Formula, Symmetry, Functional, Remark, Highest phonon wavenumber at q = 0 (without LO–TO splitting) [cm-1]
InGaAlSb₃, "Imm2, no. 44", PBEsol, without LO-TO splitting, 316